Computed values

When VO (I-4m2) is calculated with r2SCAN+rVV10, the density of states within about 0.4 eV of the Fermi energy is 0.788 states/eV per atom.
When CoCu4 intermetallic (No. 2) is calculated with revPBE, the density of states within about 0.4 eV of the Fermi energy is 0.773 states/eV per atom and the largest on-site spin moment is 1.522 μB.
When the indium lithium oxide InLiO (No. 12) is calculated with PBE, the density of states within about 0.4 eV of the Fermi energy is 0.135 states/eV per atom.
We ran LDA on BaMg14Ga (Amm2) and found that its density of states within about 0.4 eV of the Fermi energy is 0.479 states/eV per atom.
When V3WS8 (Imm2) (on the lattice of Mo3WS8) is calculated with PBE+D3(BJ), the density of states within about 0.4 eV of the Fermi energy is 0.472 states/eV per atom, the spin polarisation near the Fermi level is -13.60 % and the largest on-site spin moment is 0.790 μB.
When In2B4N5As (No. 156) is calculated with LDA (remark: doubtful: the k-mesh, or the interpolation on it, may be too coarse), the density of states within about 0.4 eV of the Fermi energy is 0.199 states/eV per atom.
When Hf3CN2 (No. 182) is calculated with revPBE, the density of states within about 0.4 eV of the Fermi energy is 0.272 states/eV per atom.
We ran PBE on Co2Ni2SiGe (No. 6) and found that its density of states within about 0.4 eV of the Fermi energy is 0.741 states/eV per atom, its spin polarisation near the Fermi level is -22.81 % and its largest on-site spin moment is 0.594 μB.
We ran PBEsol on the chromium niobium hafnium nitride CrNbHfN3 (No. 156) (remark: not the ground state) and found that its density of states within about 0.4 eV of the Fermi energy is 0.375 states/eV per atom and its largest on-site spin moment is 1.947 μB.
When Si8C7Ge (No. 6) (+1% (001) biaxial strain, out-of-plane dimension fixed) is calculated with PBE+D3(BJ), the density of states within about 0.4 eV of the Fermi energy is 0.081 states/eV per atom.
We ran LDA on ordered Ta0.5Nb0.5N (No. 44) and found that its density of states within about 0.4 eV of the Fermi energy is 0.100 states/eV per atom.
We ran RPBE on NaZn13 intermetallic (No. 226) and found that its density of states within about 0.4 eV of the Fermi energy is 0.157 states/eV per atom.